* YGa2Al3N6 [P3m1], +3% biaxial strain in the (11-20) plane: GLLB-SC effective mass of electrons 0.25 mₑ
* ordered Ta0.5Nb0.5VO5 [Pm]: r²SCAN (remark: doubtful) effective mass of electrons 1.61 mₑ
* ordered InP0.75As0.25 [Cm], +1% biaxial strain in the (001) plane: r²SCAN effective mass of electrons 0.06 mₑ
* ordered MgSe0.8Te0.2 [I-4m2]: r²SCAN effective mass of electrons 0.22 mₑ
* 3R-MoSSe [R3m], +2% biaxial strain in the (0001) plane, other dimensions held: GFN1-xTB (tight binding) (remark: doubtful: it relaxed to a cell whose proportions differ from the given one's by over 8%) effective mass of electrons 0.85 mₑ
* NaFeSn2O6 [C2/c], +0.8% biaxial strain in the (001) plane: GGA-PBEsol (remark: not the ground state) effective mass of electrons 1.92 mₑ
* CdHgPBr [Pmm2], at 4 GPa: GGA-PBEsol effective mass of electrons 0.16 mₑ
* WMo3Se12 [Pm]: DFT-LDA (remark: doubtful) effective mass of electrons 0.74 mₑ
* Sc2In3AlN6 [Pm], -1% uniaxial strain along [100]: GGA-PBEsol effective mass of electrons 0.46 mₑ
* ordered GeS0.5Se0.25Te0.25 [Pm]: LDA (VWN) (remark: doubtful) effective mass of electrons 0.32 mₑ
* TlAuSnF6 [P3m1]: GGA-PBEsol effective mass of electrons 1.35 mₑ
* InAl3O6 [Cm], +1% biaxial strain in the (001) plane, other dimensions held: PW91 effective mass of electrons 0.33 mₑ
* ordered GeS0.25Se0.75 [Pm], -2.4% biaxial strain in the (001) plane: DFT-LDA (remark: doubtful: the gap is so narrow that the bands may be inverted) effective mass of electrons 0.20 mₑ
* calcite-type gallium orthoborate, +2.4% biaxial strain in the (0001) plane: r²SCAN effective mass of electrons 0.52 mₑ
* Hf3Si3N8 [P31c], on the lattice of Ge3Si3N8: r²SCAN effective mass of electrons 1.13 mₑ
* ordered Rb0.5K0.5CdF3 [Fm-3m]: PW91 effective mass of electrons 0.44 mₑ
* ZrSn4S8Se2 [P3m1], +1.5% biaxial strain in the (0001) plane, other dimensions held: DFT-LDA effective mass of electrons 0.54 mₑ
* H2NbSbO6 [R-3]: GGA-PBE effective mass of electrons 0.90 mₑ
* Mg3Zn2CdS3Se3 [P31m]: GGA-PBEsol effective mass of electrons 0.15 mₑ
* Ge8SSe7 [Pm], -1.5% biaxial strain in the (001) plane: rev-vdW-DF2 effective mass of electrons 0.21 mₑ
* ordered InSe0.5S0.5 [P-3m1], +1% biaxial strain in the (0001) plane: PBEsol+D3(BJ) effective mass of electrons 0.07 mₑ
* ordered Ga0.5Al0.5P [P3m1]: WC effective mass of electrons 0.36 mₑ
* ZrTi2GeO8 [P2]: GGA-PBE effective mass of electrons 1.10 mₑ
* Li7TaO6 [R3]: DFT-LDA (remark: doubtful) effective mass of electrons 2.30 mₑ